Simulation summary

Formula & Symmetry & System & Theory & Result \\
\hline
NbWTi₂O₈ & Pmmm & Hf substituting for Ti (site 1 of 2), 1 in 6 & PBEsol & N(E) within ~0.4 eV of EF 0.517 states/eV per atom \\
SiGe & R3 & neutral Ge antisite on the Si site (next to 2 Ge and 2 Si), 32-atom cell & r2SCAN & average outward displacement of the defect's nearest neighbors 0.044 angstrom; largest displacement magnitude among host-lattice atoms 0.046 angstrom \\
LaNiGa & P6₃/mmc & (112̄0) slab, 8.5 Å film & PET-OMat-S (machine-learned potential) & surface energy σ 1.06 J/m² \\
SrCu₃Ge₂ & C2/m & (100) slab, 7.1 Å film & PBEsol & surface energy σ 1.09 J/m² \\